## Sr3In2Si2 (space group Immm)
r2SCAN meta-GGA results
average net Bader charge per Sr atom: 1.35 e
average net Bader charge per In atom: -0.58 e
average net Bader charge per Si atom: -1.45 e

## CeNi4Cd (space group F-43m)
r2SCAN meta-GGA results
average net Bader charge per Ce atom: 1.32 e
average net Bader charge per Ni atom: -0.36 e
average net Bader charge per Cd atom: 0.11 e

## Ho5Si3C (space group P63/mcm)
r2SCAN meta-GGA results
average net Bader charge per Ho atom: 1.54 e
average net Bader charge per Si atom: -1.90 e
average net Bader charge per C atom: -2.02 e

## ErMnNi4 (space group F-43m)
r2SCAN meta-GGA results
average net Bader charge per Er atom: 1.48 e
average net Bader charge per Mn atom: 0.55 e
average net Bader charge per Ni atom: -0.51 e

## ZnAl3 (space group Pm-3m)
r2SCAN meta-GGA results
average net Bader charge per Zn atom: -0.62 e
average net Bader charge per Al atom: 0.21 e

## RbBa2(N3)5 (space group P2/c)
r2SCAN meta-GGA results
average net Bader charge per Rb atom: 0.89 e
average net Bader charge per Ba atom: 1.66 e
average net Bader charge per N atom: -0.28 e

## TcC5O5Br (space group Pnma)
r2SCAN+rVV10 results
average net Bader charge per Tc atom: 1.25 e
average net Bader charge per C atom: 1.04 e
average net Bader charge per O atom: -1.17 e
average net Bader charge per Br atom: -0.56 e

## La4Zn3Al (space group R-3m)
r2SCAN meta-GGA results
average net Bader charge per La atom: 1.10 e
average net Bader charge per Zn atom: -1.06 e
average net Bader charge per Al atom: -1.23 e

## Rh2SnP (space group Pmmn)
r2SCAN meta-GGA results
average net Bader charge per Rh atom: -0.32 e
average net Bader charge per Sn atom: 0.62 e
average net Bader charge per P atom: 0.01 e

## K2Ba2O3 (space group C2/m)
r2SCAN+rVV10 results
average net Bader charge per K atom: 0.77 e
average net Bader charge per Ba atom: 1.43 e
average net Bader charge per O atom: -1.47 e

## La3Ni7Au2 (space group R-3m)
r2SCAN meta-GGA results
average net Bader charge per La atom: 1.32 e
average net Bader charge per Ni atom: -0.36 e
average net Bader charge per Au atom: -0.70 e

## potassium lutetium diphosphate (space group P21/c)
r2SCAN meta-GGA results
average net Bader charge per K atom: 0.91 e
average net Bader charge per Lu atom: 2.33 e
average net Bader charge per P atom: 3.88 e
average net Bader charge per O atom: -1.57 e

## CdSnP14 (space group Pnma)
r2SCAN meta-GGA results
average net Bader charge per Cd atom: 0.69 e
average net Bader charge per Sn atom: 0.81 e
average net Bader charge per P atom: -0.11 e

## K3P11 (space group Pbcn)
r2SCAN+rVV10 results
average net Bader charge per K atom: 0.81 e
average net Bader charge per P atom: -0.22 e

## Pt8Si2B (space group C2/m)
r2SCAN meta-GGA results
average net Bader charge per Pt atom: -0.51 e
average net Bader charge per Si atom: 1.86 e
average net Bader charge per B atom: 0.40 e

## Ti2Ru3Sn (space group P4/mmm)
r2SCAN meta-GGA results
average net Bader charge per Ti atom: 1.48 e
average net Bader charge per Ru atom: -1.17 e
average net Bader charge per Sn atom: 0.55 e

## Mn2VSe6 (space group C2/m)
r2SCAN+rVV10 results
average net Bader charge per Mn atom: 1.13 e
average net Bader charge per V atom: 1.41 e
average net Bader charge per Se atom: -0.61 e

## Ag3Au2Zn2 (space group Immm)
r2SCAN meta-GGA results
average net Bader charge per Ag atom: 0.01 e
average net Bader charge per Au atom: -0.40 e
average net Bader charge per Zn atom: 0.38 e

## LaAg4Zn8 (space group I4/mmm)
r2SCAN meta-GGA results
average net Bader charge per La atom: 1.46 e
average net Bader charge per Ag atom: -0.45 e
average net Bader charge per Zn atom: 0.04 e

## Cs6Au2OCl2 (space group C2/m)
r2SCAN+rVV10 results
average net Bader charge per Cs atom: 0.79 e
average net Bader charge per Au atom: -0.80 e
average net Bader charge per O atom: -1.44 e
average net Bader charge per Cl atom: -0.85 e

## Sc2CoNi3 (space group R-3m)
r2SCAN meta-GGA results
average net Bader charge per Sc atom: 1.49 e
average net Bader charge per Co atom: -0.63 e
average net Bader charge per Ni atom: -0.78 e

## La2MnPt4Sb3 (space group P-4m2)
r2SCAN meta-GGA results
average net Bader charge per La atom: 1.63 e
average net Bader charge per Mn atom: 0.80 e
average net Bader charge per Pt atom: -1.22 e
average net Bader charge per Sb atom: 0.27 e

## FePd5Pt6 (space group Cmmm)
r2SCAN meta-GGA results
average net Bader charge per Fe atom: 1.02 e
average net Bader charge per Pd atom: 0.09 e
average net Bader charge per Pt atom: -0.24 e

## Sc4Hf2Al3N3 (space group C2/c)
r2SCAN meta-GGA results
average net Bader charge per Sc atom: 1.55 e
average net Bader charge per Hf atom: 1.49 e
average net Bader charge per Al atom: -1.08 e
average net Bader charge per N atom: -1.99 e

## La2AgBi (space group P4/mmm)
r2SCAN+rVV10 results
average net Bader charge per La atom: 1.23 e
average net Bader charge per Ag atom: -1.03 e
average net Bader charge per Bi atom: -1.43 e

## YMg6Ti (space group P4/mmm)
r2SCAN meta-GGA results
average net Bader charge per Y atom: 0.83 e
average net Bader charge per Mg atom: 0.17 e
average net Bader charge per Ti atom: -1.84 e

## Ca2Os2Ge2C (space group C2/m)
r2SCAN meta-GGA results
average net Bader charge per Ca atom: 1.42 e
average net Bader charge per Os atom: -0.52 e
average net Bader charge per Ge atom: -0.36 e
average net Bader charge per C atom: -1.07 e

## BaMgAl2Sn (space group Imm2)
r2SCAN meta-GGA results
average net Bader charge per Ba atom: 1.20 e
average net Bader charge per Mg atom: 1.42 e
average net Bader charge per Al atom: -0.35 e
average net Bader charge per Sn atom: -1.90 e

## La5CoRh (space group P21/m)
r2SCAN meta-GGA results
average net Bader charge per La atom: 0.72 e
average net Bader charge per Co atom: -1.63 e
average net Bader charge per Rh atom: -1.96 e

## Hf2ZrPd2Cu2As4 (space group Pm)
r2SCAN meta-GGA results
average net Bader charge per Hf atom: 1.68 e
average net Bader charge per Zr atom: 1.55 e
average net Bader charge per Pd atom: -0.51 e
average net Bader charge per Cu atom: 0.02 e
average net Bader charge per As atom: -0.98 e

## NbFeNi14 (space group P4/mmm)
r2SCAN meta-GGA results
average net Bader charge per Nb atom: 1.24 e
average net Bader charge per Fe atom: 0.59 e
average net Bader charge per Ni atom: -0.13 e

## Sr2FeO3Cl (space group P4/nmm)
r2SCAN+U results
average net Bader charge per Sr atom: 1.60 e
average net Bader charge per Fe atom: 1.80 e
average net Bader charge per O atom: -1.39 e
average net Bader charge per Cl atom: -0.82 e